DFT results

As4CsGa6Ge7Rb2 [F-43m]
functional: r²SCAN+rVV10
net magnetization: 0.00 Bohr magnetons per atom

Ga2O6RhSc [P21/m]
functional: r2SCAN meta-GGA
net magnetization: 0.00 Bohr magnetons per atom

TbZr2Te4 [C2/m]
functional: r2SCAN meta-GGA
remark: 4f moments left out
net magnetization: 0.00 Bohr magnetons per atom

ClCu2HIrLa4Si3 [P3m1]
functional: DFT (PBEsol)
remark: the magnetic order is undecided
net magnetization: 0.04 Bohr magnetons per atom

HfVO5 [P2/c]
functional: r²SCAN+U
remark: the magnetic order is undecided
net magnetization: 0.00 Bohr magnetons per atom

Fe2OsIr [Fm-3m]
functional: r2SCAN meta-GGA
net magnetization: 0.00 Bohr magnetons per atom

Be31C16Cr [I-43m]
functional: r2SCAN meta-GGA
remark: the magnetic order is undecided
net magnetization: 0.08 Bohr magnetons per atom

GeSe2 [P-3m1]
functional: r²SCAN+D4
net magnetization: 0.00 Bohr magnetons per atom

LiPV [P4/nmm]
functional: r2SCAN meta-GGA
net magnetization: 0.00 Bohr magnetons per atom

BaCaH4 [P4/nmm]
functional: r2SCAN meta-GGA
net magnetization: 0.00 Bohr magnetons per atom

GeLiRhTi [F-43m]
functional: r2SCAN meta-GGA
net magnetization: 0.00 Bohr magnetons per atom

CoO4Zn3 [Pmn21]
functional: r²SCAN+U
net magnetization: 0.00 Bohr magnetons per atom

SrWO4 [P4/nbm]
functional: r2SCAN meta-GGA
net magnetization: 0.00 Bohr magnetons per atom

Au2In3Sn [Pn-3m]
functional: r2SCAN meta-GGA
net magnetization: 0.00 Bohr magnetons per atom

O5PTc [P4/n]
functional: r2SCAN meta-GGA
net magnetization: 0.00 Bohr magnetons per atom

Hf3Mo2Si3 [P63/mcm]
functional: r2SCAN meta-GGA
net magnetization: 0.00 Bohr magnetons per atom